| Compound | Case | Theory | Remark | Result |
|---|---|---|---|---|
| bare NiAl(110) | ordered monolayer of the amine C18H39N (R-NH2 → RNH2*, R = octadecyl) | BEEF-vdW on rev-vdW-DF2 geometries | this kind of calculation missed its lab check | molecular surface concentration (3.46 or 4.33, whichever has the lower energy per molecule) 3.46 molecules/nm² |
| clean AlN(101̄0) | ordered monolayer of the phosphonic acid C11H25O4P (R-PO(OH)2 → RPO3H* + H*, R = 11-hydroxyundecyl, H* on a surface anion) | r²SCAN+rVV10 on rev-vdW-DF2 geometries | this kind of calculation missed its lab check; at one density or more, protons moved, so the layer isn't quite the equation's product; at one density or more, the molecules pull a cation off the surface, and may etch it | most favourable monolayer density in terms of energy per molecule (of 2.59, 3.24 and 4.32) 2.59 molecules/nm² |